Simulation summary

| compound | case | functional | remark | result |
|---|---|---|---|---|
| amorphous InGaZnO₄ | In atom (bonded to 6 O; 3.75 Å from the defect) at an O vacancy (charge 0; the missing O was bonded to 3 In and 1 Zn; nearest metals In at 1.3 Å, In at 2.1 Å, Zn at 2.2 Å, In at 2.9 Å and Ga at 3.0 Å) | r2SCAN | not checked against measurements; a learned potential made the glass; with the core hole its sign may differ | initial-state In 1s binding energy relative to the average for indium in the defect-free film 0.20 eV; change in the atom's initial-state In 1s binding energy on introducing the defect 0.16 eV |
| CF₂ on the (0001) face of low-quartz SiO₂ bearing 9.7 geminal silanol groups per nm² | molecular adsorption, coverage 0.70 nm⁻² | rev-vdW-DF2//r2SCAN+rVV10 | the same calculation in r2SCAN+rVV10 missed its lab check; at best metastable, as a reacted form is lower in r2SCAN+rVV10 | adsorption energy, defined as E(adsorbate/surface) − E(surface) − E(free adsorbate) -0.31 eV |